Calculated properties

| Crystal | Case | Functional | Remark | Electronic energy of the product complex relative to the separated reactants [kJ/mol] |
|---|---|---|---|---|
| low-k OSG Si-C scission by 2 HF (aqueous, cluster model Si(OH)2F-CH3) | 3 further explicit waters, etchant at 1 mol/L, its parts already together, associative path | ωB97M-V/SMD//B3LYP-D4 | this method missed its lab check | -140.2 |
| aqueous reaction of water with the SiO2 model cluster Si(OSiH3)(OH)2-OSiH3 that breaks the Si–O bond | 6 further explicit waters, in pure water, associative path | ωB97M-V/SMD//B3LYP-D4 | this method missed its lab check | -42.4 |
| Si–N scission of a water-solvated silicon nitride cluster (Si(NH2)(OH)2-NHSiH3) by H3PO4 in combination with the H3O⁺ cation | 3 further explicit waters, etchant at 1 mol/L, its parts already together, associative path | ωB97M-V/SMD//B3LYP-D4 | this method missed its lab check | -158.1 |